First-principles data

With r²SCAN, we obtain for FeNb4Se8 (P6_3/mmc, No. 194) an iron 3d density of states at the Fermi energy per eV per iron atom of 0.80, a niobium 4d density of states at the Fermi energy per eV per niobium atom of 0.80 and a selenium 4p density of states at the Fermi energy per eV per selenium atom of 0.13.

Calculations on U2Nb3Ge4 (Pnma) with r²SCAN yield a uranium 6d density of states at the Fermi energy per eV per uranium atom of 0.24, a uranium 5f density of states at the Fermi energy per eV per uranium atom of 1.61, a niobium 4d density of states at the Fermi energy per eV per niobium atom of 0.47, a germanium 4s density of states at the Fermi energy per eV per germanium atom of 0.006 and a germanium 4p density of states at the Fermi energy per eV per germanium atom of 0.079.

Calculations on Ag6InGa2 (P-1) with r²SCAN yield a silver 4d density of states at the Fermi energy per eV per silver atom of 0.041, an indium 5s density of states at the Fermi energy per eV per indium atom of 0.078, an indium 5p density of states at the Fermi energy per eV per indium atom of 0.31, a gallium 4s density of states at the Fermi energy per eV per gallium atom of 0.081 and a gallium 4p density of states at the Fermi energy per eV per gallium atom of 0.35.

Calculations on Ca5Si7 (P-62m, No. 189) with r²SCAN yield a calcium 3d density of states at the Fermi energy per eV per calcium atom of 0.26 and a silicon 3p density of states at the Fermi energy per eV per silicon atom of 0.16.

Calculations on YScNi10 (Pmmm, No. 47) with r²SCAN yield an yttrium 4d density of states at the Fermi energy per eV per yttrium atom of 0.25, a scandium 3d density of states at the Fermi energy per eV per scandium atom of 0.28 and a nickel 3d density of states at the Fermi energy per eV per nickel atom of 0.69.

Calculations on ZrAgAu2 (Pmmn, No. 59) with r²SCAN yield a zirconium 4d density of states at the Fermi energy per eV per zirconium atom of 1.25, a silver 4d density of states at the Fermi energy per eV per silver atom of 0.048 and a gold 5d density of states at the Fermi energy per eV per gold atom of 0.10.

Calculations on La2GdMg3Rh2Pt (Amm2) with r²SCAN yield a lanthanum 5d density of states at the Fermi energy per eV per lanthanum atom of 0.87, a lanthanum 4f density of states at the Fermi energy per eV per lanthanum atom of 0.091, a gadolinium 5d density of states at the Fermi energy per eV per gadolinium atom of 0.83, a gadolinium 4f density of states at the Fermi energy per eV per gadolinium atom of 0.035, a rhodium 4d density of states at the Fermi energy per eV per rhodium atom of 0.26 and a platinum 5d density of states at the Fermi energy per eV per platinum atom of 0.12.

Calculations on U3Fe2Si7 (Cmmm) with r²SCAN yield a uranium 6d density of states at the Fermi energy per eV per uranium atom of 0.22, a uranium 5f density of states at the Fermi energy per eV per uranium atom of 0.86, an iron 3d density of states at the Fermi energy per eV per iron atom of 0.45 and a silicon 3p density of states at the Fermi energy per eV per silicon atom of 0.070.

Calculations on Zr4Al11Si (Pmmm, No. 47) with r²SCAN yield a zirconium 4d density of states at the Fermi energy per eV per zirconium atom of 0.60, an aluminum 3p density of states at the Fermi energy per eV per aluminum atom of 0.12 and a silicon 3p density of states at the Fermi energy per eV per silicon atom of 0.23.

With r²SCAN, we obtain for Ba3Au2Zn3 (Cmcm) a barium 5d density of states at the Fermi energy per eV per barium atom of 1.12, a gold 5d density of states at the Fermi energy per eV per gold atom of 0.054 and a zinc 3d density of states at the Fermi energy per eV per zinc atom of 0.005.

With r²SCAN, we obtain for Ba2InGa4Sn3 (P-4m2, No. 115) a barium 5d density of states at the Fermi energy per eV per barium atom of 0.25, an indium 5s density of states at the Fermi energy per eV per indium atom of 0.11, an indium 5p density of states at the Fermi energy per eV per indium atom of 0.27, a gallium 4s density of states at the Fermi energy per eV per gallium atom of 0.076, a gallium 4p density of states at the Fermi energy per eV per gallium atom of 0.20 and a tin 5s density of states at the Fermi energy per eV per tin atom of 0.048.

With r²SCAN, we obtain for Nb3Rh2In3 (P-62m, No. 189) a niobium 4d density of states at the Fermi energy per eV per niobium atom of 0.70, a rhodium 4d density of states at the Fermi energy per eV per rhodium atom of 0.36, an indium 5s density of states at the Fermi energy per eV per indium atom of 0.033 and an indium 5p density of states at the Fermi energy per eV per indium atom of 0.12.

Calculations on Zr2Pd2Ag (P4/mbm, No. 127) with r²SCAN yield a zirconium 4d density of states at the Fermi energy per eV per zirconium atom of 1.34, a palladium 4d density of states at the Fermi energy per eV per palladium atom of 0.16 and a silver 4d density of states at the Fermi energy per eV per silver atom of 0.10.

Calculations on Dy2RuB6 (Pbam, No. 55) with r²SCAN yield a dysprosium 5d density of states at the Fermi energy per eV per dysprosium atom of 0.19, a ruthenium 4d density of states at the Fermi energy per eV per ruthenium atom of 0.14 and a boron 2p density of states at the Fermi energy per eV per boron atom of 0.033.

With r²SCAN, we obtain for Ca2MgAu2In3 (Cm) a calcium 3d density of states at the Fermi energy per eV per calcium atom of 0.32, a gold 5d density of states at the Fermi energy per eV per gold atom of 0.047, an indium 5s density of states at the Fermi energy per eV per indium atom of 0.046 and an indium 5p density of states at the Fermi energy per eV per indium atom of 0.40.

Calculations on MgCoCu (Imma, No. 74) with r²SCAN yield a cobalt 3d density of states at the Fermi energy per eV per cobalt atom of 0.81 and a copper 3d density of states at the Fermi energy per eV per copper atom of 0.13.